Formula  Case  Functional  Remark  Excess energy per surface area (mean of both faces, relative to the crystal and free H2O at 0 K) [J/m²]  Energy relative to the bulk monoclinic (P21/c) phase and free H2O at 0 K [meV per cation]
Pca2_1 ZrO$_2$ (111) slab in vacuum (8 cation layers)  polar axis c, with 4 H2O taken up on each face per 46 Å² cell  r2SCAN+rVV10  not checked against measurements; includes the effect of the field from its faces' net charge  -0.090  18.7